When a 2D slab of SbBO3 is calculated with BEEF-vdW, the conduction band minimum below the vacuum level is 2.38 eV.
We ran HISS on a (100) slab of Pb4CdTe5 (C2/m) (slab thickness = 3.9 Å) and found that its conduction band minimum below the vacuum level is 4.33 eV.
We ran hybrid DFT (HSE06) on the (100) surface of Ga2Al3Sb5 (I-4m2) (8.7 Å film) and found that its conduction band minimum below the vacuum level is 3.88 eV.
When a (11-20) slab of Ti3Pt2NiSi3 (P3m1) (slab thickness = 4.1 Å) is calculated with hybrid DFT (HSE06), the conduction band minimum below the vacuum level is 3.76 eV.
We ran hybrid DFT (HSE06) on a (010) slab of strontium yttrium tantalate (Sr2YTaO6) (P2_1/c) (slab thickness = 8.8 Å) and found that its conduction band minimum below the vacuum level is 1.65 eV.
We ran r2SCAN+rVV10 on a 2D slab of KPb2C2O6F (P6_3/mmc) (2L) and found that its conduction band minimum below the vacuum level is 1.94 eV.
We ran HSE06+D3(BJ) on a 2D slab of ordered AuBr0.5I0.5 (P4_2cm) (1L nanosheet) (remark: doubtful) and found that its conduction band minimum below the vacuum level is 2.65 eV.
We ran hybrid DFT (HSE06) on a (010) slab of CsCl2 (C2/m) (slab thickness = 11.8 Å) and found that its conduction band minimum below the vacuum level is 3.46 eV.
We ran DFT-PBEsol on a (11-20) slab of BaLaNO (R3m) (slab thickness = 9.4 Å) and found that its conduction band minimum below the vacuum level is 1.28 eV.
When a (100) slab of ordered In0.5Ga0.5P0.5Sb0.5 (Pmm2) (slab thickness = 18.9 Å) is calculated with DFT (r2SCAN), the conduction band minimum below the vacuum level is 4.12 eV.
When the (001) surface of BaCu2HfSe4 (I222) (4.2 Å film) is calculated with hybrid DFT (HSE06), the conduction band minimum below the vacuum level is 2.79 eV.
When the (100) surface of Zn5S4Se (I-4m2) (7.7 Å film) is calculated with PBEsol+D3(BJ), the conduction band minimum below the vacuum level is 3.41 eV.
When the (100) surface of CaMgSi2P4 (I-4) (12.6 Å film) is calculated with hybrid DFT (HSE06), the conduction band minimum below the vacuum level is 4.23 eV.
We ran DFT (r2SCAN) on a (11-20) slab of MgAcReO6 (P312) (slab thickness = 7.9 Å) and found that its conduction band minimum below the vacuum level is 5.21 eV.
When a (110) slab of Cs2SrSn2S4 (C2/m) (slab thickness = 7.9 Å) is calculated with DFT (LDA), the conduction band minimum below the vacuum level is 2.91 eV.
We ran PBEsol+D3(BJ) on a sheet of SiP (R3m) (1 layer) and found that its conduction band minimum below the vacuum level is 4.51 eV.